DFT results

Formula  Symmetry  Functional  Result
Rb3VTeSe3  R3m  r2SCAN + spin-orbit coupling  SO split-off energy 0.26 eV; magnitude of the valence-band spin splitting 0.00 meV; SOC-induced conduction-band spin splitting 0.00 meV
ordered Ba<sub>0.5</sub>Sr<sub>0.5</sub>ClF  P4mm, no. 99  r2SCAN + spin-orbit coupling  SO split-off energy 0.16 eV; magnitude of the valence-band spin splitting 0.00 meV; SOC-induced conduction-band spin splitting 0.00 meV
ordered CaSe<sub>0.75</sub>S<sub>0.25</sub>  P2/c, no. 13  r2SCAN + spin-orbit coupling  SO split-off energy 0.34 eV; magnitude of the valence-band spin splitting 0.00 meV; spin-splitting coefficient α<sub>VB</sub> 0.00 eV Å; SOC-induced conduction-band spin splitting 0.00 meV; coefficient α of the linear-in-k spin splitting in the conduction band 0.00 eV Å
UCs<sub>4</sub>O<sub>5</sub>  I4/m, no. 87  r2SCAN + spin-orbit coupling  SO split-off energy 0.39 eV; magnitude of the valence-band spin splitting 0.00 meV; spin-splitting coefficient α<sub>VB</sub> 0.00 eV Å; SOC-induced conduction-band spin splitting 0.00 meV; coefficient α of the linear-in-k spin splitting in the conduction band 0.00 eV Å
ordered Mg<sub>0.75</sub>Zn<sub>0.25</sub>Se  P-43m, no. 215  r2SCAN + spin-orbit coupling  SO split-off energy 0.37 eV; magnitude of the valence-band spin splitting 0.00 meV; SOC-induced conduction-band spin splitting 0.00 meV
ordered Mg<sub>0.5</sub>Hg<sub>0.5</sub>SnP<sub>2</sub>  I-4, no. 82  r2SCAN + spin-orbit coupling  SO split-off energy 0.10 eV; magnitude of the valence-band spin splitting 0.00 meV; SOC-induced conduction-band spin splitting 0.00 meV; coefficient α of the linear-in-k spin splitting in the conduction band 0.13 eV Å
In<sub>2</sub>SiTe  I-42d, no. 122  r2SCAN + spin-orbit coupling  SO split-off energy 0.40 eV; magnitude of the valence-band spin splitting 0.00 meV; spin-splitting coefficient α<sub>VB</sub> 0.20 eV Å; SOC-induced conduction-band spin splitting 0.00 meV; coefficient α of the linear-in-k spin splitting in the conduction band 0.20 eV Å
ordered BeSiAs<sub>1.5</sub>P<sub>0.5</sub>  C2, no. 5  r2SCAN + spin-orbit coupling  SO split-off energy 0.23 eV; magnitude of the valence-band spin splitting 1 meV; spin-splitting coefficient α<sub>VB</sub> 0.14 eV Å; SOC-induced conduction-band spin splitting 1 meV; coefficient α of the linear-in-k spin splitting in the conduction band 0.06 eV Å
CsPaS3  Pm-3m  r2SCAN + spin-orbit coupling  SO split-off energy 0.045 eV; magnitude of the valence-band spin splitting 0.00 meV; spin-splitting coefficient α<sub>VB</sub> 0.00 eV Å; SOC-induced conduction-band spin splitting 0.00 meV; coefficient α of the linear-in-k spin splitting in the conduction band 0.00 eV Å
Cs<sub>3</sub>BrCl<sub>2</sub>  P-3m1, no. 164  r2SCAN + spin-orbit coupling  SO split-off energy 0.42 eV; magnitude of the valence-band spin splitting 0.00 meV; spin-splitting coefficient α<sub>VB</sub> 0.00 eV Å; SOC-induced conduction-band spin splitting 0.00 meV; coefficient α of the linear-in-k spin splitting in the conduction band 0.00 eV Å
Ca2SBr2  R-3m  r2SCAN + spin-orbit coupling  SO split-off energy 0.25 eV; magnitude of the valence-band spin splitting 0.00 meV; spin-splitting coefficient α<sub>VB</sub> 0.00 eV Å; SOC-induced conduction-band spin splitting 0.00 meV; coefficient α of the linear-in-k spin splitting in the conduction band 0.00 eV Å
ZnIn2SnAs4  I-42m  r2SCAN + spin-orbit coupling  SO split-off energy 0.32 eV; magnitude of the valence-band spin splitting 0.00 meV; spin-splitting coefficient α<sub>VB</sub> 0.19 eV Å; SOC-induced conduction-band spin splitting 0.00 meV; coefficient α of the linear-in-k spin splitting in the conduction band 0.21 eV Å